Simulation summary

Formula; Symmetry; System; Functional; Volume [Å³/atom]
Ag3AlGa2O6; C2/m; -; MACE-MPA-0 (machine-learned potential); 12
chalcopyrite CdSnAs₂; -; (110) in-plane biaxial strain of +0.8%; DFT (LDA); 27